{"compound": "rutile CoF2", "system": "-2.4% (001) biaxial strain", "method": "r2SCAN+rVV10", "total magnetic moment per atom [μB per atom]": 0.0}
{"compound": "dyscrasite (Ag3Sb)", "space_group": "Pmm2", "system": "+2% strain applied along the [001] axis", "method": "LDA", "mean density of states in a window of roughly ±0.2 eV centred on EF [states/eV per atom]": 0.296, "mean magnitude of the group velocity on the Fermi surface [10⁵ m/s]": 9.063}
{"compound": "ordered CoGe0.5Si0.5", "space_group": "P4/mmm", "system": "keeping the Ru2GeSi lattice", "method": "PBE", "total magnetic moment per atom [μB per atom]": 0.4}
{"compound": "α-GeTe", "space_group": "R3m", "system": "-1.5% (11-20) biaxial strain", "method": "PBEsol", "remark": "without LO-TO splitting", "maximum zone-center phonon frequency (no LO-TO splitting) [cm-1]": 117, "measured": "unstrained GeTe (rhombohedral, R3m): highest zone-centre phonon 122 cm⁻¹ (A1 mode, Raman)"}
{"compound": "CsTaS3", "space_group": "P6_3mc", "method": "r2SCAN", "atomic volume [Å³/atom]": 29}
{"compound": "PtNi5Al2", "space_group": "R-3m", "system": "at 4 GPa", "method": "MACE-MPA-0 (machine-learned potential)", "atomic volume [Å³/atom]": 12}
{"compound": "ZrSiO4", "space_group": "Cmmm", "system": "at a pressure of 3 GPa", "method": "PBEsol", "electron band mass [m0]": 0.59}
{"compound": "Cu6AlGe", "space_group": "Pmm2", "method": "SCAN", "mean density of states in a window of roughly ±0.2 eV centred on EF [states/eV per atom]": 0.267}